Simulation summary

At the DFT-LDA level, a parallel bilayer of H-WTe2 on GaS in AbbA AbA stacking (stacking order: bottom → top, anions: uppercase, in-plane lattices: strained to match) (remark: not checked against measurements) shows an energy relative to AbbA BcB stacking of 52.72 meV per unit cell, a perpendicular distance between facing atomic planes of neighbouring layers of 3.941 angstrom and a potential step ΔV (upper minus lower vacuum) of 10.6 mV.